Simulation summary

Task: estimate the HSE result for the Zn5Sc4Sr(110) surface (#123) (4.8 Å film) (remark: doubtful: it includes the strain energy of another functional's geometry).
Answer: surface energy per unit area 1.2 J/m²

Q: What does PET-OMat-S (machine-learned potential) give for the SnNiY(10-10) surface (#189) (12.5 Å film)?
A: The surface energy per unit area is 1.2 J/m².

Q: What does r²SCAN give for the Ga4InNAs4(010) surface (#8) (7.8 Å film)?
A: The surface energy per unit area is 0.5 J/m².

Q: What does HSE give for the Nb2O2F3(001) surface (#15) (10.7 Å film) (remark: doubtful: it includes the strain energy of another functional's geometry)?
A: The surface energy per unit area is 0.8 J/m².

Task: estimate the revTPSS result for the (100) surface of LiMgBN2 (I-4m2) (11.3 Å film) (remark: doubtful: it includes the strain energy of another functional's geometry).
Answer: surface energy per unit area 0.7 J/m²

Task: estimate the GGA-PBEsol result for the GaNbF6(001) surface (#225) (4.5 Å film).
Answer: surface energy per unit area 0.1 J/m²

Task: estimate the PET-OMat-S (machine-learned potential) result for the (0001) surface of SrHg3 (P63/mmc) (7.6 Å film).
Answer: surface energy per unit area 0.4 J/m²

Q: What does LDA give for the (100) surface of Ag3Al (C2/m) (6.0 Å film) (remark: doubtful: it includes the strain energy of another functional's geometry)?
A: The surface energy per unit area is 1.4 J/m².

Q: What does r²SCAN give for the PtLaMg2(010) surface (#63) (5.2 Å film)?
A: The surface energy per unit area is 0.9 J/m².

Q: What does GGA-PBEsol give for the ZnBeS2(010) surface (#8) (9.0 Å film)?
A: The surface energy per unit area is 0.6 J/m².

Q: What does PET-OMat-S (machine-learned potential) give for the In2Mg5Sr(010) surface (#71) (13.0 Å film)?
A: The surface energy per unit area is 0.5 J/m².

Q: What does r²SCAN+SOC give for the Pd2Ca3As4(110) surface (#12) (8.1 Å film)?
A: The surface energy per unit area is 0.8 J/m².

Q: What does rev-vdW-DF2 give for the Al3GaN3As(11-20) surface (#156) (8.2 Å film) (remark: doubtful: it includes the strain energy of another functional's geometry)?
A: The surface energy per unit area is 0.8 J/m².

Q: What does LAK give for the AlBN2(100) surface (#115) (9.8 Å film) (remark: doubtful: it includes the strain energy of another functional's geometry)?
A: The surface energy per unit area is 1.9 J/m².

Task: estimate the HISS result for the Co2SrN2(100) surface (#140) (9.0 Å film) (remark: doubtful: it includes the strain energy of another functional's geometry).
Answer: surface energy per unit area 1.7 J/m²

Task: estimate the GGA-PBEsol result for the PtIr(001) surface (#141) (15.5 Å film).
Answer: surface energy per unit area 2.8 J/m²

Task: estimate the BEEF-vdW result for the (100) surface of Pd3In2As (Cmc21) (11.6 Å film) (remark: doubtful: it includes the strain energy of another functional's geometry).
Answer: surface energy per unit area 0.9 J/m²

Task: estimate the BLYP result for the InAg6Ba2(10-11) surface (#164) (8.2 Å film) (remark: doubtful: it includes the strain energy of another functional's geometry).
Answer: surface energy per unit area 0.6 J/m²

Task: estimate the LDA result for the (110) surface of AuAg8 (I4/mmm) (12.2 Å film) (remark: doubtful: it includes the strain energy of another functional's geometry).
Answer: surface energy per unit area 1.3 J/m²

Q: What does HSE give for the (11-20) surface of RaO (P63/mmc) (15.5 Å film)?
A: The surface energy per unit area is 0.5 J/m².

Q: What does r²SCAN give for the BeCsF3(001) surface (#19) (12.9 Å film)?
A: The surface energy per unit area is 0.1 J/m².

Task: estimate the GGA-PBEsol result for the chalcopyrite CuBSe2(110) surface (5.6 Å film).
Answer: surface energy per unit area 0.3 J/m²

Task: estimate the r²SCAN result for the AlMoN2(11-20) surface (#156) (7.5 Å film).
Answer: surface energy per unit area 1.2 J/m²

Q: What does SCAN+rVV10 give for the (100) surface of Y6CSe3S2 (C2/m) (9.5 Å film) (remark: doubtful: it includes the strain energy of another functional's geometry)?
A: The surface energy per unit area is 1.4 J/m².